DFT (r2SCAN) run on RbAg3Al2 (space group P6/mmm) finished: enthalpy of formation = 0.04 eV/atom
r²SCAN+rVV10 run on RbTbZnTe3 (space group Cmcm) finished: average volume per atom = 33.9 Å³ per atom
Meep, on r²SCAN+rVV10 run on In2BiTe (space group R-3m) finished: dense-line contrast of the mask = 93.8 %, mask's best-focus shift between two pitches = 12.0 nm
DFT (r2SCAN) run on MgHfN2 (100) (space group I4_1/amd) finished: surface energy per unit area = 1.39 J/m2
DFT (r2SCAN) run on Sc2SbSe (space group Pmmn) finished: average volume per atom = 23.4 Å³ per atom
DFT (r2SCAN) run on Mg3NF3 (space group Pm-3m) finished: computed band-gap energy = 4.47 eV
DFT (r2SCAN) run on scheelite LiYF4 finished: lattice contribution to the thermal conductivity at 300 K, maximized over direction (Boltzmann equation, r2SCAN functional) = 6.79 W/(m K)
DFT (r2SCAN) run on TmZnAsO (space group P4/nmm) finished: r2SCAN-BTE κl ∥ a at 300 K = 6.97 W/(m K), lattice contribution to the thermal conductivity along b at 300 K (Boltzmann transport, r2SCAN meta-GGA) = 6.97 W/(m K), c-axis lattice thermal conductivity at 300 K from the Boltzmann transport equation with r2SCAN = 2.57 W/(m K), Λ50 at 300 K (phonon BTE, r2SCAN) = 16.3 nm, isotopically pure average lattice thermal conductivity at 300 K (r2SCAN, BTE) = 5.53 W/(m K), relative weight of four-phonon processes in the scattering of heat-conducting phonons at 300 K (r2SCAN Boltzmann transport) = 9.0 %
r²SCANh run on Bi6O8S (space group R-3) finished: enthalpy of formation = -1.14 eV/atom
r²SCAN with the coupling to phonons run on Er5As4Se (space group Immm) finished: linear specific heat coefficient γel (r2SCAN, incl. any SOC correction) = 4.66 mJ/(mol K²)
DFT (r2SCAN) run on Ti3BiTe (space group P21/m) finished: net magnetization = 0.00 μB/atom
hybrid DFT (HSE06) run on NaMgSb (space group P4/nmm), temperature: 300 finished: largest eigenvalue of the κl tensor at 300 K (HSE06 + BTE) = 2.62 W/(m K), Tr(κL)/3 of the isotope-pure crystal at 300 K from the phonon Boltzmann equation with HSE06 = 2.30 W/(m K), HSE06-BTE ratio of four-phonon to total scattering for heat-conducting modes at T = 300 K = 17.8 %, mean free path above which phonons carry half of the heat at 300 K (Boltzmann transport, HSE06) = 16.1 nm, BTE-calculated a-axis lattice thermal conductivity κL at T = 300 K at the HSE06 level = 2.62 W/(m K), κL along b at 300 K (BTE, HSE06) = 2.62 W/(m K)
r²SCAN+D4 run on Lu2CI2 (space group R-3m) finished: enthalpy of formation = -1.17 eV/atom
DFT (r2SCAN) run on NbRhGe (space group Pnma), (112) surface finished: E_vac − EF = 4.62 eV
DFT (r2SCAN) run on SrCd4O5 (space group I4/m) finished: ρ = 7.44 g/cm3, signed distance to the hull of all other phases (positive above) = 6 meV atom⁻¹, E_coh = 3.63 eV/atom
DFT (r2SCAN) run on LaAu3Si2 (20-1) (space group C2/m) finished: E_vac − EF = 4.12 eV
r²SCAN+rVV10 run on AlSe (space group R3m) finished: average volume per atom = 25.0 Å³ per atom
DFT (r2SCAN) run on Sc3IrO (110) (space group Cmcm) finished: E_vac − EF = 3.33 eV
DFT (r2SCAN) run on Ti3GaC (space group Cmcm) finished: shear modulus of elasticity = 115 GPa, elastic modulus (E) = 278 GPa
DFT (r2SCAN) run on V2OF5 (space group P1) finished: bulk modulus K = 29 GPa
hybrid DFT (HSE06) run on Zn5SeS4 (space group I-4) finished: net magnetization = 0.00 μB/atom
r²SCAN, for the best-conducting or the mean polarisation run on Tb2Os2Al (space group Immm) (remark: above a zero of ε1 at 2.60 eV that is too damped to count) finished: lowest plasmon energy for the most conductive or the average polarisation = 15.22 eV
DFT (r2SCAN) run on U2V2O11 (010) (space group P2_1/c) finished: surface energy per unit area = 0.44 J/m2
the Bethe-Salpeter equation for an X-ray absorption spectrum (on r²SCAN's bands) run on Sc2GeO5 (space group C2/c) (remark: at one of O's 5 sites) finished: O K-edge XANES first-peak cross section (BSE) = 1.89 Mb